Computed values

Crystal; Symmetry; Functional; Result; experimental value
alpha-zinc metaphosphate; -; DFT (r2SCAN); "average linear TEC at T = 100 K 4.0 ppm/°C; average linear TEC at T = 200 K 6.3 ppm/°C; average linear TEC at room temperature 7.3 ppm/°C; average linear TEC at T = 400 K 8.0 ppm/°C; average linear TEC at T = 500 K 8.4 ppm/°C; average linear TEC at T = 700 K 8.8 ppm/°C"; ZnP2O6 (amorphous): linear thermal expansion coefficient = 5.8 10⁻⁶/K
Heusler Fe2VSn; -; DFT (r2SCAN); "average linear TEC at T = 1000 K 13.9 ppm/°C; average linear TEC at T = 1300 K 14.2 ppm/°C"; -
tetragonal Be1 S5 Zn4; I-4m2; DFT (r2SCAN); average linear TEC at T = 1300 K 8.7 ppm/°C; -